First-principles data

Compound & Case & Method & Remark & Result \\
\hline
the hcp Ru(0001) / 3 atomic planes of Ta-terminated rock-salt TaN(111) / CsCl-type NiAl(110) junction & listed from the bottom up, matched at 21:16:11 surface cells, strained by up to 2.9%, each crystal's close-packed rows turned from the last one's by 11° then 11° & r2SCAN & this method missed its lab check; an idealized interface & work of adhesion (between the lower Ru and the TaN) 5.65 J/m²; work of adhesion (between the TaN and the upper NiAl) 4.17 J/m² \\
(111)/(110) interphase boundary between fcc rhodium and CsCl-structure RuSi & listed bottom to top, 15:8 surface-cell match, strain ≤ 1.1%, close-packed rows parallel & RPBE & the same calculation in r2SCAN missed its lab check; an idealized interface & work of adhesion (between the lower Rh and the upper RuSi) 3.21 J/m² \\
fcc Rh(111) / Si-terminated fluorite CoSi2(111) junction & sequence from the lowest layer up, 13:7 near-coincidence of surface cells, strains within 1.3%, 5° rotation between one crystal's close-packed rows and the next's & r2SCAN & this method missed its lab check; an idealized interface; it has moments that may be an artifact & work of adhesion (between the lower Rh and the upper CoSi2) 4.02 J/m² \\
coincidence interface of Rh(111) with bcc Ta(110) & 6:5 coincidence cell, rotation angle 19.5°, Ta strained by -0.4% and -2.4% & RPBE & the same calculation in r2SCAN missed its lab check; an idealized interface & work of adhesion 4.57 J/m² \\
coincidence interface of Si-terminated CoSi2(111) with Si-terminated 3C-SiC(111) & coincidence-site match of 9:13 surface cells, θ = 13.9°, SiC strain 1.5%, 1.5% & PBEsol & the same calculation in r2SCAN missed its lab check; an idealized interface; its electronic or magnetic state is unsure & work of adhesion 3.29 J/m² \\
the CsCl-type RhAl(110) / Si-terminated fluorite NiSi2(111) junction & listed from the bottom up, strained by up to 1.4%, each crystal's close-packed rows turned from the last one's by 9° & r2SCAN & this method missed its lab check; an idealized interface & work of adhesion (between the lower RhAl and the upper NiSi2) 2.25 J/m² \\
CsCl-type NiAl(110) / 4 atomic planes of hcp Ru(0001) / CsCl-type NiAl(110) junction & bottom → top, 7:13:7 surface cells, ε_max = 1.4%, close-packed rows ∥ & RPBE & the same calculation in r2SCAN missed its lab check; an idealized interface & work of adhesion (between the Ru and the upper NiAl) 3.42 J/m² \\
L12 Al3Sc(111) / 4 atomic planes of bcc W(110) / L12 Al3Sc(111) junction & lowest layer first, 2D unit cells matched 3:12:3, largest strain 2.6%, close-packed atomic rows parallel, two aligned leads & r2SCAN & this method missed its lab check; an idealized interface & work of adhesion (between the W and the upper Al3Sc) 4.03 J/m² \\
coincidence interface of tetragonal MoSi2(110) with Ti-terminated TiN(111) & coincidence-site match of 4:9 surface cells, θ = 0.1°, TiN strain 0.9%, 0.6% & r2SCAN & this method missed its lab check; an idealized interface & work of adhesion 4.33 J/m² \\
(111)/(001) interphase boundary between fcc copper and CrB-structure HfAl & sequence from the lowest layer up, 19:6 near-coincidence of surface cells, strains within 1.7%, 10° rotation between one crystal's close-packed rows and the next's & PBEsol & the same calculation in r2SCAN missed its lab check; an idealized interface & work of adhesion (between the lower Cu and the upper HfAl) 3.08 J/m² \\
fcc Cu(111)–fcc Cu(111) contact with a bcc Nb(110) interlayer 4 monolayers thick & stacking sequence from the bottom, 14:10:14 surface-cell match, coherency strain at most 2.1%, relative azimuthal rotation of close-packed rows between neighbours 9° then 9°, untwinned leads of identical orientation & r2SCAN & this method missed its lab check; an idealized interface & work of adhesion (between the Nb and the upper Cu) 3.23 J/m² \\
the coincidence interface of Mo(110) with Ta-terminated WC-type TaN(0001) & matched at 15:14 surface cells, rotated by 0.4°, TaN strained by 1.4% and -0.7% & r2SCAN+rVV10 & the same calculation in r2SCAN missed its lab check; an idealized interface & work of adhesion 6.46 J/m² \\
fcc Ir(111) / D023 Al3Zr(114) junction & sequence from the lowest layer up, 28:3 near-coincidence of surface cells, strains within 1.4%, 13° rotation between one crystal's close-packed rows and the next's & r2SCAN & this method missed its lab check; an idealized interface & work of adhesion (between the lower Ir and the upper Al3Zr) 4.17 J/m² \\
bcc Ta(110)/fcc Ir(111) interface & sequence from the lowest layer up, 5:6 near-coincidence of surface cells, strains within 0.6%, 19° rotation between one crystal's close-packed rows and the next's & RPBE & the same calculation in r2SCAN missed its lab check; an idealized interface & work of adhesion (between the lower Ta and the upper Ir) 4.86 J/m² \\
bcc Mo(110) / 3 atomic planes of N-terminated rock-salt TiN(111) / fcc Cu(111) junction & stack listed bottom to top, 10:9:12 surface unit cells, maximum strain 1.9%, twist between close-packed rows of successive crystals 0° then 29° & r2SCAN & this method missed its lab check; an idealized interface & work of adhesion (between the lower Mo and the TiN) 8.17 J/m²; work of adhesion (between the TiN and the upper Cu) 2.14 J/m² \\
hcp Ru(0001) / D022 Al3Ti(112) junction & sequence from the lowest layer up, 13:3 near-coincidence of surface cells, strains within 2%, 21° rotation between one crystal's close-packed rows and the next's & PBEsol & the same calculation in r2SCAN missed its lab check; an idealized interface & work of adhesion (between the lower Ru and the upper Al3Ti) 4.32 J/m² \\
the bcc Mo(110) / fcc Ir(111) junction & listed from the bottom up, matched at 14:15 surface cells, strained by up to 1.1%, each crystal's close-packed rows turned from the last one's by 11° & PBEsol & the same calculation in r2SCAN missed its lab check; an idealized interface & work of adhesion (between the lower Mo and the upper Ir) 5.44 J/m² \\
coincidence interface of Mo(110) with Si-terminated 3C-SiC(111) & coincidence-site match of 6:5 surface cells, θ = 19.5°, SiC strain 2.3%, 0.2% & r2SCAN+rVV10 & the same calculation in r2SCAN missed its lab check; an idealized interface; its electronic or magnetic state is unsure & work of adhesion 4.25 J/m²; work of separation (each face keeping its interfacial atoms) 4.71 J/m² \\
hcp Ru(0001) / B32 LiAl(110) junction & sequence from the lowest layer up, 14:3 near-coincidence of surface cells, strains within 2.2%, 4° rotation between one crystal's close-packed rows and the next's & r2SCAN & this method missed its lab check; an idealized interface; a lower structure may exist & work of adhesion (between the lower Ru and the upper LiAl) 3.30 J/m² \\
the fcc Cu(111) / AlNi-terminated Cmmm Ni5Al3(001) junction & listed from the bottom up, matched at 14:3 surface cells, strained by up to 2.5%, close-packed rows parallel & PBEsol & the same calculation in r2SCAN missed its lab check; an idealized interface & work of adhesion (between the lower Cu and the upper Ni5Al3) 3.11 J/m² \\
the bcc Mo(110) / Pnma Rh2Si(010) junction & listed from the bottom up, matched at 6:1 surface cells, strained by up to 2.4%, each crystal's close-packed rows turned from the last one's by 5° & RPBE & the same calculation in r2SCAN missed its lab check; an idealized interface & work of adhesion (between the lower Mo and the upper Rh2Si) 3.96 J/m² \\
coincidence interface of CoAl(110) with Si-terminated 3C-SiC(111) & coincidence-site match of 8:11 surface cells, θ = 12.4°, SiC strain 3.1%, -3.3% & r2SCAN & this method missed its lab check; an idealized interface; the interface was relaxed in a higher electronic state; its electronic or magnetic state is unsure & work of adhesion 3.33 J/m² \\
the fcc Al(111) / 7 atomic planes of N-terminated rock-salt TiN(111) / fcc Al(111) junction & listed from the bottom up, strained by up to 3.7%, close-packed rows parallel, the two leads aligned & PBEsol & the same calculation in r2SCAN missed its lab check; an idealized interface & work of adhesion (between the TiN and the upper Al) 5.14 J/m² \\
coincidence interface of Rh(111) with Si-terminated 3C-SiC(111) & coincidence-site match of 4:3 surface cells, θ = 30°, SiC strain 0.7%, 0.7% & RPBE & the same calculation in r2SCAN missed its lab check; an idealized interface & work of adhesion 3.76 J/m² \\